Calculated properties

[r2SCAN meta-GGA] Sc3CoIn3Sn2 in P-62m: ΔEf = -0.4 eV atom⁻¹
[r2SCAN meta-GGA] Sc3PdGa3 in C2/m: ΔEf = -0.8 eV atom⁻¹
[r2SCAN meta-GGA] Y2RhSi3 in Fmmm: ΔEf = -1.0 eV atom⁻¹
[r2SCAN meta-GGA] Sr2PaNpO8 in P2/m: ΔEf = -3.3 eV atom⁻¹
[r2SCAN meta-GGA] LiAcZr2N4 in Cmcm: ΔEf = -1.6 eV atom⁻¹
[r2SCAN meta-GGA] ordered Hf0.5Ti0.5Mn in Fm-3m: ΔEf = 0.0 eV atom⁻¹
[r2SCAN meta-GGA] Y2Pt4Al5 in Fmmm: ΔEf = -1.1 eV atom⁻¹
[r2SCAN meta-GGA] BaPa(PO4)2 in C2/c: ΔEf = -3.1 eV atom⁻¹